LiSb₃O₄Br₂ (#38) / DD-RSH-CAM / calculated VBM–CBM gap 2.96 eV
SrLaAg₂Si₂ (#51) / DFT (PBEsol) / calculated VBM–CBM gap 0.00 eV